First-principles data

Compound & Space group & Case & Functional & Surface energy [J/m2] \\
\hline
B$_2$MnW$_2$(211) surface & P4/mbm & - & r2SCAN & 3.2 \\
S$_4$SnTe(01$\bar{1}$4) surface & P$\bar{3}$m1 & - & r2SCAN+rVV10 & 0.3 \\
C14 Fe$_2$Nb(11$\bar{2}$0) surface & - & - & r2SCAN & 2.7 \\
TaNi9Ga2 & P4/mmm & (001) surface & r2SCAN & 2.2 \\
Zr3VPd4Pb4 & P-43m & (100) surface & r2SCAN & 1.3 \\
CuFeN$_4$Si$_2$(010) surface & Pc & - & r2SCAN+rVV10 & 2.1 \\
Cr5B3 & I4/mcm & (114) surface, no spin & r2SCAN & 3.7 \\
O$_2$Te(312) surface & I$\bar{4}$2d & - & r2SCAN+D4 & 0.5 \\